We ran r2SCAN+rVV10 on C20H12MnN2O4 (C2/c, no. 15) and found that its mean local plus induced spin moment per Mn atom is 5 μB.